Computed values

K3Cl2I in P-3m1, (11-20) surface, 11.4 Å film | LDA | ionisation energy 5.4 eV
(100)-oriented In3PAs2 surface in #44, d_slab = 8.5 Å | HSE | ionisation energy 5.4 eV
(100)-oriented ordered Mg0.5Zn0.5O surface in #51, d_slab = 6.4 Å | r2SCAN+D4 | ionisation energy 5.3 eV
(010)-oriented ZnInGeAs3 surface in #8, d_slab = 8.2 Å | r2SCAN+D3(BJ)-ATM | ionisation energy 5.1 eV
(11-20)-oriented ordered CdS0.75Te0.25 surface in #160, d_slab = 8.5 Å | GGA-PBEsol | ionisation energy 5.6 eV
(001)-oriented Cs2MoO2S2 surface in #15, d_slab = 13.1 Å | HSE | ionisation energy 6.2 eV
(11-20)-oriented Cd3ZnSTe3 surface in #160, d_slab = 11.0 Å | r²SCAN | ionisation energy 5.6 eV
MgTi3O6, (11-20) film, about 8 Å thick (on the ordered crystal's own axes) | GGA-PBEsol | ionisation energy 4.1 eV